Simulation summary

monoclinic CaLa$_{2}$YTe$_{4}$ (#10) was studied in r²SCAN+rVV10, where its n(La 5d) per atom summed over filled states equals 2.3, its n(La 4f) per atom summed over filled states equals 0.2, its occupied La 4f band center relative to the Fermi level equals -2.14 eV, its n(Y 4d) per atom summed over filled states equals 2.2, its n(Te 5s) per atom summed over filled states equals 1.6 and its occupied Te 5s band center relative to the Fermi level equals -12.45 eV. NaVTeO6 (P-31c) was studied in r2SCAN meta-GGA, where its n(O 2p) per atom summed over filled states equals 4.9 and its DOS-weighted average of E − E$_{VBM}$ over occupied O 2p states equals -1.97 eV. Within r2SCAN meta-GGA, monoclinic Ba$_{2}$V$_{4}$Te$_{3}$O$_{18}$ (#15) is found to have a n(Ba 5p) per atom summed over filled states of 5.9, a DOS-weighted average of E − E$_{VBM}$ over occupied Ba 5p states of -10.07 eV, a n(V 3d) per atom summed over filled states of 3.0, a DOS-weighted average of E − E$_{VBM}$ over occupied V 3d states of -3.02 eV, a n(Te 5s) per atom summed over filled states of 1.4 and a DOS-weighted average of E − E$_{VBM}$ over occupied Te 5s states of -7.84 eV. HfTi4In3 (P4/mmm) was studied in r2SCAN meta-GGA, where its n(Hf 5d) per atom summed over filled states equals 3.2, its occupied Hf 5d band center relative to the Fermi level equals -1.57 eV, its n(Ti 3d) per atom summed over filled states equals 2.9, its occupied Ti 3d band center relative to the Fermi level equals -1.22 eV, its n(In 5s) per atom summed over filled states equals 1.1 and its occupied In 5s band center relative to the Fermi level equals -6.26 eV. Within r2SCAN meta-GGA, trigonal Ba$_{3}$SrTa$_{2}$O$_{9}$ (#164) is found to have a n(Ba 5p) per atom summed over filled states of 5.9, a DOS-weighted average of E − E$_{VBM}$ over occupied Ba 5p states of -10.91 eV, a n(Ta 5d) per atom summed over filled states of 2.4, a DOS-weighted average of E − E$_{VBM}$ over occupied Ta 5d states of -3.14 eV, a n(O 2p) per atom summed over filled states of 5.1 and a DOS-weighted average of E − E$_{VBM}$ over occupied O 2p states of -1.70 eV. Within r²SCAN+rVV10, tetragonal Ca$_{6}$N$_{2}$Te$_{3}$ (#139) is found to have a n(N 2p) per atom summed over filled states of 4.9, a DOS-weighted average of E − E$_{VBM}$ over occupied N 2p states of -0.76 eV, a n(Te 5s) per atom summed over filled states of 1.8, a DOS-weighted average of E − E$_{VBM}$ over occupied Te 5s states of -11.02 eV, a n(Te 5p) per atom summed over filled states of 5.3 and a DOS-weighted average of E − E$_{VBM}$ over occupied Te 5p states of -2.66 eV. Within r2SCAN meta-GGA, tetragonal Mg$_{2}$InGa$_{8}$ (#123) is found to have a n(Ga 4p) per atom summed over filled states of 2.1 and an occupied Ga 4p band center relative to the Fermi level of -3.87 eV. Within r2SCAN meta-GGA, monoclinic NiPdB (#11) is found to have a n(Ni 3d) per atom summed over filled states of 8.8, an occupied Ni 3d band center relative to the Fermi level of -2.36 eV, a n(Pd 4d) per atom summed over filled states of 9.2, an occupied Pd 4d band center relative to the Fermi level of -3.35 eV, a n(B 2p) per atom summed over filled states of 2.6 and an occupied B 2p band center relative to the Fermi level of -5.78 eV. Nb4Ga2C (Fd-3m) was studied in r2SCAN meta-GGA, where its n(C 2p) per atom summed over filled states equals 3.2 and its occupied C 2p band center relative to the Fermi level equals -3.88 eV. Within r2SCAN meta-GGA, monoclinic KOsOF$_{4}$ (#12) is found to have a n(K 3p) per atom summed over filled states of 6.0, a DOS-weighted average of E − E$_{VBM}$ over occupied K 3p states of -12.18 eV, a n(Os 5d) per atom summed over filled states of 5.1, a DOS-weighted average of E − E$_{VBM}$ over occupied Os 5d states of -4.69 eV, a n(O 2p) per atom summed over filled states of 4.8 and a DOS-weighted average of E − E$_{VBM}$ over occupied O 2p states of -4.54 eV. Within r2SCAN meta-GGA, orthorhombic Mg$_{2}$In$_{3}$Ga (#25) is found to have a n(Ga 4p) per atom summed over filled states of 2.4 and an occupied Ga 4p band center relative to the Fermi level of -3.12 eV. Within r2SCAN meta-GGA, La3Ni7Al2 (R-3m) is found to have a n(Al 3p) per atom summed over filled states of 2.3 and an occupied Al 3p band center relative to the Fermi level of -3.37 eV. Within r2SCAN meta-GGA, monoclinic Na$_{2}$In$_{2}$IrO$_{6}$ (#12) is found to have a n(In 5s) per atom summed over filled states of 0.6, a DOS-weighted average of E − E$_{VBM}$ over occupied In 5s states of -5.74 eV, a n(In 5p) per atom summed over filled states of 0.7, a DOS-weighted average of E − E$_{VBM}$ over occupied In 5p states of -4.72 eV, a n(Ir 5d) per atom summed over filled states of 6.7 and a DOS-weighted average of E − E$_{VBM}$ over occupied Ir 5d states of -3.26 eV. Within r2SCAN meta-GGA, monoclinic Y$_{2}$AuGa$_{3}$ (#8) is found to have a n(Ga 4p) per atom summed over filled states of 2.4 and an occupied Ga 4p band center relative to the Fermi level of -3.02 eV. Within r²SCAN+rVV10, triclinic PtC$_{4}$O$_{2}$N$_{2}$H$_{10}$Cl$_{2}$ (#2) is found to have a n(N 2p) per atom summed over filled states of 3.2, a DOS-weighted average of E − E$_{VBM}$ over occupied N 2p states of -6.48 eV, a n(H 1s) per atom summed over filled states of 0.6, a DOS-weighted average of E − E$_{VBM}$ over occupied H 1s states of -5.84 eV, a n(Pt 5d) per atom summed over filled states of 8.5 and a DOS-weighted average of E − E$_{VBM}$ over occupied Pt 5d states of -1.84 eV. tetragonal ScMo$_{4}$ (#87) was studied in r2SCAN meta-GGA, where its n(Sc 3d) per atom summed over filled states equals 1.9, its occupied Sc 3d band center relative to the Fermi level equals -1.77 eV, its n(Mo 4d) per atom summed over filled states equals 5.2 and its occupied Mo 4d band center relative to the Fermi level equals -2.31 eV.